At the MACE-MPA-0+D3(BJ) (machine-learned potential) level, neutral antisite chlorine on the lead sublattice in La2PbCl2 (space group No. 164) (30-atom cell, from the pure elements) shows a formation energy of -1.96 eV.
According to r2SCAN+D3(BJ), neutral antisite sulfur on the tellurium sublattice (site 1 of 2) in Li2In2STe3 (space group No. 5) (32-atom cell, from the pure elements) (remark: doubtful: it includes the strain energy of another functional's geometry) has a formation energy of -0.55 eV.
According to r2SCAN+D3(BJ)-ATM+SOC, a neutral tantalum monovacancy in TaSn2S4Se2 (space group No. 164) (36-atom cell, from the pure elements) (remark: doubtful: it includes the strain energy of another functional's geometry) has a formation energy of 3.54 eV.
According to OFR2, a neutral ruthenium monovacancy in MoRu4Al3 (space group No. 123) (32-atom cell, from the pure elements) (remark: doubtful: it includes the strain energy of another functional's geometry) has a formation energy of 2.15 eV.
According to r2SCAN meta-GGA, a neutral mercury monovacancy in MnHgSe2 (space group No. 194) (32-atom cell, from the pure elements) has a formation energy of 0.21 eV.
According to r2SCAN meta-GGA, a neutral platinum monovacancy (next to 8 Fe and 4 Ni) in Fe3Pt2Ni3 (space group No. 99) (32-atom cell, from the pure elements) has a formation energy of 2.82 eV.
At the mBEEF level, a neutral Sn vacancy (site 2 of 3) in Sn3Si13 (space group R3m) (48-atom cell, Si-rich) (remark: doubtful: it includes the strain energy of another functional's geometry) shows a formation energy of 3.98 eV.
At the PET-MAD-S 1.6 (machine-learned potential) level, neutral boron at an interstitial site in PdZrMoSe6 (space group No. 8) (27-atom cell, from the pure elements) (remark: doubtful: it includes the strain energy of another functional's geometry) shows a formation energy of 1.15 eV.